1. a Ge dangling bond (backed by two Si and one Ge) near the interface of SiO2 on relaxed Si0.5Ge0.5(001), 1.4 Å into the Si0.5Ge0.5 from interface 1, total charge +1, reaction: Ge-H → bare Ge + H in a nearby bond: DFT-r2SCAN (remark: one path at one site in one model; the same calculation in HSE06 missed its lab check) E_TS relative to neutral passivated site + hole at Si0.5Ge0.5 VBM 2.31 eV, product-state energy relative to the isolated neutral passivated site and a hole at the top of the Si0.5Ge0.5 valence band 1.83 eV